Calculated properties

* InAlO3 [P63/mmc]: DFT-PBEsol lattice constant a 3.258 Å, lattice constant c 11.91 Å, density 5.758 g/cm³, mean distance to the nearest neighbour 1.943 Å, shortest distance between two atoms 1.881 Å
* ZrSnS4 [P3m1], substitutional aluminum impurity at the tin site (Al_Sn), sublattice concentration 1/4: SevenNet-0+D3(BJ) (machine-learned potential) substitution energy -1.09 eV
* HgZnSeTe [P3m1]: PBE+D3(BJ) bulk modulus 53 GPa
* Sc2InN3 [P-3m1], (10-10) surface, film thickness 5.6 Å: PET-OMat-S (machine-learned potential) surface energy 2.40 J/m²
* HfZrO4 [Pmmn], (010) surface, film thickness 5.4 Å: DFT-PBE mean distance to the nearest neighbour 2.067 Å, distance between the film's outermost nuclei 3.944 Å, shortest distance between two atoms 2.039 Å
* Li2TaNbO6 [R3]: DFT-HSE06 (remark: doubtful: it includes the strain energy of another functional's geometry) energy of mixing from LiNbO3 and LiTaO3 in the R3c structure 2.489 meV/atom
* HfPtSe2Te2 [P3m1], substitutional bismuth impurity at the tellurium site (Bi_Te) (next to 3 Pt), sublattice concentration 1/8: r2SCAN+D3(BJ)-ATM (remark: doubtful: it includes the strain energy of another functional's geometry) substitution energy 0.61 eV
* Si3Ge2Sn [P3m1], (11-20) surface, film thickness: 8.0 Å, termination: H: DFT-PBEsol distance between the film's outermost nuclei other than H 6.462 Å, shortest distance between two atoms other than H 2.344 Å
* Si6Ge5Sn [P3m1]: DFT-PBEsol density of states within about 0.4 eV of the Fermi level 0.081 states/eV per atom
* LaNiBN [P4/nmm]: DFT-PBE lattice constant a 3.746 Å, lattice constant c 7.471 Å [measured: a = 3.727 Å (tetragonal)]
* SOD-MgO: HSE06@PBE computed widest gap near the Fermi level 4.437 eV, computed gap between filled and empty levels 4.437 eV [measured: MgO (rock salt, Fm-3m): band gap = 7.7 eV]
* NiFe [R-3m], (11-20) surface, 6.2 Å film: DFT-PBEsol net moment 1.70 μB per atom
* Na4SnS4 [P-42_1c], (001) surface, film thickness 10.5 Å: HSE06@PBE computed smallest direct gap 3.036 eV
* CaMgF4 [Cmmm], Li substituting for Mg, 1 in 4: PBE+D3(BJ) (remark: doubtful) net spin moment of the cell 0.000 μB, largest spin moment on one atom 0.000 μB
* Sb2SeSI2 [Pmc2_1]: PET-MAD-S 1.6+D3(BJ) (machine-learned potential) energy of formation -0.51 eV per atom
* Ta3CN2 [Ama2], (010) surface, 4.5 Å film: DFT-PBEsol mean distance to the nearest neighbour 1.999 Å, distance between the film's outermost nuclei 3.517 Å, shortest distance between two atoms 1.983 Å